Calculated properties

Calculations on a tungsten-for-titanium substitution in TiNb6Ga (Amm2, no. 38) (1 in every 4 substituted) with DFT (r2SCAN) yield a lattice constant a of 3.375 Å, a lattice constant b of 9.086 Å, a lattice constant c of 9.135 Å, a mean distance from the doped site to its 14 nearest neighbours of 3.005 Å and a change in volume per atom of -0.218 %. With DFT (r2SCAN), we obtain for Al substituting for Cu in Cu2HgSnS4 (I-42m) (10% Al) a lattice constant a of 5.611 Å, a lattice constant c of 11.07 Å, a mean distance from the doped site to its 4 nearest neighbours of 2.288 Å and a change in volume per atom of 2.137 %. With DFT (r2SCAN), we obtain for a zirconium-for-hafnium substitution (site 2 of 2) in HfAs (R3m, no. 160) (1 in every 14 substituted) a lattice constant a of 3.737 Å, a lattice constant c of 19.68 Å, a mean distance from the doped site to its 6 nearest neighbours of 2.740 Å and a change in volume per atom of 0.265 %. With DFT (r2SCAN), we obtain for V2Pd (P4/nmm, no. 129) a lattice constant a of 2.971 Å and a lattice constant c of 9.384 Å. Calculations on a titanium-for-hafnium substitution (next to 1 Hf, 12 Mn and 3 Nb) in Hf3NbMn8 (P3m1, no. 156) (1 in every 9 substituted) with DFT-PBEsol yield a lattice constant a of 4.799 Å, a lattice constant c of 7.945 Å, a mean distance from the doped site to its 16 nearest neighbours of 2.821 Å and a change in volume per atom of -0.946 %. Calculations on CsSrBi (P4/nmm) with hybrid DFT (HSE06) yield a lattice constant a of 5.798 Å, a lattice constant c of 9.051 Å, a density of 4.688 g/cm³, a mean distance to the nearest neighbour of 3.580 Å and a shortest distance between two atoms of 3.402 Å. In experiments on Cu3AsSe4 (I-42m), a = 5.57, c = 10.957 Å (298 K). With DFT (r2SCAN), we obtain for famatinite-type Cu3AsSe4 a lattice constant a of 5.563 Å and a lattice constant c of 11.07 Å. Calculations on a palladium-for-platinum substitution (8-fold site) in Pt2Te (C2/m, no. 12) (1 in every 24 substituted) with DFT (r2SCAN) yield a lattice constant a of 11.57 Å, a lattice constant b of 3.831 Å, a lattice constant c of 5.285 Å, a mean distance from the doped site to its 8 nearest neighbours of 2.832 Å and a change in volume per atom of -0.005 %.